r²SCAN with HSE06 band edges gives Rh at a substitutional site in germanium (Ge) (remark: an unsure finite-size correction; spin-orbit coupling matters here, and is left out; less sure for a partly filled d or f shell; a charge may not be stable; this method missed its lab check) an ε(+1/0) − E_v of 0.10 eV and a donor ionization energy (+1/0) of 0.66 eV.
rev-vdW-DF2 gives free-standing 2H-MoTe2 monolayer with Rh at the Mo site (remark: such values missed their lab check) an ε(+2/+1) − E_v of -0.33 eV, an E_c − ε(+2/+1) of 1.44 eV, an ε(+2/+1) − E_vac of -5.41 eV, an ε(+1/0) − E_v of 0.18 eV, a donor ionization energy (+1/0) of 0.93 eV and an ε(+1/0) − E_vac of -4.90 eV.